Calculations on gaseous GaPhCl2⁺ (doublet, cation of: dichloro(phenyl)gallium) with ωB97X-D3(BJ) yield a q_Hirshfeld(Ga) of 0.55 e, a Hirshfeld charge on the phenyl ligand of 0.74 e, a Hirshfeld atomic charge of each Cl of -0.14 e, a Ga Hirshfeld spin population of 0.00, a Hirshfeld spin population on the phenyl ligand of 1 and a Hirshfeld spin on each Cl of 0.00. With ωB97X-D3(BJ), we obtain for gaseous GaHI2 (name: hydridodiiodogallium) a q_Hirshfeld(Ga) of 0.36 e, a q_Hirshfeld(H) of -0.09 e and a Hirshfeld atomic charge of each I of -0.14 e. Calculations on gaseous GaMe2⁺ (singlet, cation of: dimethylgallium) with ωB97X-D3(BJ) yield a q_Hirshfeld(Ga) of 0.87 e and a Hirshfeld group charge of each methyl ligand of 0.06 e. With ωB97X-D3(BJ), we obtain for gaseous GaCpMe⁺ (singlet, cation of: (cyclopentadienyl)(methyl)gallium) a q_Hirshfeld(Ga) of 0.61 e, a Hirshfeld fragment charge of Cp of 0.34 e and a methyl ligand Hirshfeld charge q(Me) of 0.05 e. Calculations on gaseous GaF2(OH)⁺ (doublet, cation of: difluoro(hydroxo)gallium) with ωB97X-D3(BJ) yield a q_Hirshfeld(Ga) of 1.02 e, a Hirshfeld atomic charge of each F of -0.19 e, a net Hirshfeld charge of the hydroxide ligand of 0.36 e, a Ga Hirshfeld spin population of 0.02, a Hirshfeld spin on each F of 0.01 and a Hirshfeld spin population on the hydroxo ligand of 0.97. With ωB97X-D3(BJ), we obtain for gaseous GaMe2(NH3)⁺ (singlet, cation of: amminedimethylgallium) a q_Hirshfeld(Ga) of 0.67 e, a Hirshfeld group charge of each methyl ligand of -0.03 e and a net Hirshfeld charge on coordinated NH₃ of 0.39 e. With ωB97X-D3(BJ), we obtain for gaseous GaH2(OSiMe3) (name: dihydrido(trimethylsiloxo)gallium) a q_Hirshfeld(Ga) of 0.51 e, a Hirshfeld net atomic charge of each hydrogen atom bonded only to the central gallium atom of -0.12 e and a Hirshfeld charge on the trimethylsiloxo ligand of -0.27 e. With ωB97X-D3(BJ), we obtain for gaseous GaH2Et⁻ (doublet, anion of: ethyldihydridogallium) a q_Hirshfeld(Ga) of -0.17 e, a Hirshfeld net atomic charge of each hydrogen atom bonded only to the central gallium atom of -0.22 e, a q_Hirshfeld(Et) of -0.39 e, a Ga Hirshfeld spin population of 0.79, an unpaired spin population on each terminal H of the central Ga from Hirshfeld analysis of 0.05 and a Hirshfeld-integrated spin density on the ethyl moiety of 0.12. Calculations on gaseous GaMe2(SiCl3) (name: dimethyl(trichlorosilyl)gallium) with ωB97X-D3(BJ) yield a q_Hirshfeld(Ga) of 0.44 e, a Hirshfeld group charge of each methyl ligand of -0.13 e and a Hirshfeld charge on the trichlorosilyl ligand of -0.18 e. With ωB97X-D3(BJ), we obtain for gaseous GaMe2(PH3)⁺ (singlet, cation of: dimethyl(phosphine)gallium) a q_Hirshfeld(Ga) of 0.61 e, a Hirshfeld group charge of each methyl ligand of -0.03 e and a phosphine Hirshfeld charge of 0.44 e. With ωB97X-D3(BJ), we obtain for gaseous GaH3(py)⁺ (doublet, cation of: trihydrido(pyridine)gallium) a q_Hirshfeld(Ga) of 0.51 e, an algebraically smallest Hirshfeld (stockholder) charge on one hydrogen atom bound solely to the central gallium of -0.07 e, a maximum Hirshfeld charge q of an individual terminal H on the central Ga atom of 0.02 e, a Hirshfeld charge on the pyridine ligand of 0.52 e, a Ga Hirshfeld spin population of 0.32 and a minimum Hirshfeld spin population on a terminal H atom bonded to the central Ga of -0.01. With ωB97X-D3(BJ), we obtain for gaseous GaBr3(NHMe2)⁻ (doublet, anion of: tribromo(dimethylamine)gallium) a q_Hirshfeld(Ga) of 0.17 e, a Hirshfeld q_min(Br) of -0.45 e, a max. Hirshfeld charge on one Br atom of -0.37 e, a Hirshfeld charge on the dimethylamine ligand of 0.06 e, a Ga Hirshfeld spin population of 0.52 and a minimum Hirshfeld spin population on any Br atom of 0.10. With ωB97X-D3(BJ), we obtain for gaseous GaH (name: gallium monohydride) a q_Hirshfeld(Ga) of 0.21 e and a q_Hirshfeld(H) of -0.21 e. With ωB97X-D3(BJ), we obtain for gaseous GaF⁺ (doublet, cation of: gallium monofluoride) a q_Hirshfeld(Ga) of 1.16 e, a q_Hirshfeld(F) of -0.15 e, a Ga Hirshfeld spin population of 0.82 and a F Hirshfeld spin population of 0.18. Calculations on gaseous Ga(AsH3)⁻ (triplet, anion of: (arsine)gallium) with ωB97X-D3(BJ) yield a q_Hirshfeld(Ga) of -0.78 e, a Hirshfeld charge on the arsine ligand of -0.22 e, a Ga Hirshfeld spin population of 1.52 and a Hirshfeld spin population on the arsine ligand of 0.47. Calculations on gaseous Ga(NHMe)⁺ (doublet, cation of: (methylamido)gallium) with ωB97X-D3(BJ) yield a q_Hirshfeld(Ga) of 0.65 e, a Hirshfeld charge on the methylamido ligand of 0.35 e, a Ga Hirshfeld spin population of 0.03 and a Hirshfeld spin population on the methylamido ligand of 0.97. Calculations on gaseous GaMe3(CO)⁺ (doublet, cation of: carbonyltrimethylgallium) with ωB97X-D3(BJ) yield a q_Hirshfeld(Ga) of 0.57 e, a lowest net Hirshfeld charge of an individual CH₃ ligand of -0.02 e, a maximum Hirshfeld charge on a single methyl ligand of 0.24 e, a total Hirshfeld charge of the carbon monoxide ligand of 0.24 e, a Ga Hirshfeld spin population of 0.14 and a minimum Hirshfeld spin population on a single methyl ligand of 0.05. With ωB97X-D3(BJ), we obtain for gaseous GaCl3(OMe2)⁺ (doublet, cation of: trichloro(dimethyl ether)gallium) a q_Hirshfeld(Ga) of 0.54 e, a Hirshfeld q_min(Cl) of -0.10 e, a max. Hirshfeld charge on one Cl atom of 0.07 e, a Hirshfeld charge on the dimethyl ether ligand of 0.42 e, a Ga Hirshfeld spin population of 0.01 and a minimum Hirshfeld spin population on any Cl atom of 0.00. Calculations on gaseous GaMe(NMe2)⁺ (singlet, cation of: (dimethylamido)(methyl)gallium) with ωB97X-D3(BJ) yield a q_Hirshfeld(Ga) of 0.82 e, a methyl ligand Hirshfeld charge q(Me) of 0.09 e and a NMe₂ fragment Hirshfeld charge of 0.09 e. With ωB97X-D3(BJ), we obtain for gaseous GaCl3(NHMe2)⁺ (doublet, in loosely held pieces, cation of: trichloro(dimethylamine)gallium) a q_Hirshfeld(Ga) of 0.56 e, a Hirshfeld q_min(Cl) of -0.16 e, a max. Hirshfeld charge on one Cl atom of -0.10 e, a Ga Hirshfeld spin population of 0.00, a minimum Hirshfeld spin population on any Cl atom of 0.00 and a max. Hirshfeld spin on any one Cl atom of 0.01. With ωB97X-D3(BJ), we obtain for gaseous GaF(NH2)⁺ (singlet, cation of: amidofluorogallium) a q_Hirshfeld(Ga) of 1.09 e, a q_Hirshfeld(F) of -0.17 e and a net charge on the amido ligand from Hirshfeld population analysis of 0.08 e. Calculations on gaseous GaH2(NEtMe)⁻ (doublet, anion of: (ethylmethylamido)dihydridogallium) with ωB97X-D3(BJ) (remark: the ion is at best metastable) yield a q_Hirshfeld(Ga) of -0.11 e, a Hirshfeld net atomic charge of each hydrogen atom bonded only to the central gallium atom of -0.21 e, a q_Hirshfeld(NEtMe) of -0.46 e, a Ga Hirshfeld spin population of 0.75, an unpaired spin population on each terminal H of the central Ga from Hirshfeld analysis of 0.06 and a sum of Hirshfeld atomic spin populations over the ethylmethylamido ligand of 0.13. With ωB97X-D3(BJ), we obtain for gaseous Ga(allyl)⁺ (doublet, cation of: (allyl)gallium) a q_Hirshfeld(Ga) of 0.66 e, an allyl ligand charge (Hirshfeld) of 0.34 e, a Ga Hirshfeld spin population of 0.12 and a Hirshfeld spin population on the allyl ligand of 0.88. Calculations on gaseous GaBr3(CO)⁺ (doublet, cation of: tribromo(carbonyl)gallium) with ωB97X-D3(BJ) yield a q_Hirshfeld(Ga) of 0.45 e, a Hirshfeld q_min(Br) of -0.01 e, a max. Hirshfeld charge on one Br atom of 0.14 e, a total Hirshfeld charge of the carbon monoxide ligand of 0.29 e, a Ga Hirshfeld spin population of 0.01 and a minimum Hirshfeld spin population on any Br atom of 0.00.